Computed values

Formula & Symmetry & Method & Result \\
\hline
TiH$_{2}$Cl$_{3}$ & P6$_{3}$/mmc, no. 194 & r2SCAN+U+rVV10 & theoretical direct gap E$_{g}$^dir 1.62 eV \\
VCaF$_{5}$ & C2/c, no. 15 & hybrid DFT (HSE06) & theoretical direct gap E$_{g}$^dir 3.66 eV \\
Rb2NaHfOF5 & I4mm & hybrid DFT (HSE06) & theoretical direct gap E$_{g}$^dir 6.62 eV; bandgap calculated with spin–orbit coupling (SOC) 6.59 eV; theoretical smallest same-k valence-to-conduction gap with SOC 6.59 eV \\
IrMnBaO$_{6}$ & P312, no. 149 & hybrid DFT (HSE06) & theoretical direct gap E$_{g}$^dir 1.92 eV \\
RhAgCaF$_{6}$ & P4$_{2}$nm, no. 102 & hybrid DFT (HSE06) & theoretical direct gap E$_{g}$^dir 3.85 eV; bandgap calculated with spin–orbit coupling (SOC) 3.83 eV \\
lead hexafluorozirconate & Fm-3m, no. 225 & hybrid DFT (HSE06) & theoretical direct gap E$_{g}$^dir 6.93 eV; bandgap calculated with spin–orbit coupling (SOC) 6.26 eV; theoretical smallest same-k valence-to-conduction gap with SOC 6.26 eV \\
Pb5SnS6 & C2/m & hybrid DFT (HSE06) & theoretical direct gap E$_{g}$^dir 0.52 eV; bandgap calculated with spin–orbit coupling (SOC) 0.11 eV; theoretical smallest same-k valence-to-conduction gap with SOC 0.11 eV \\
NiMgNa$_{2}$F$_{6}$ & P2$_{1}$/c, no. 14 & hybrid DFT (HSE06) & theoretical direct gap E$_{g}$^dir 6.60 eV \\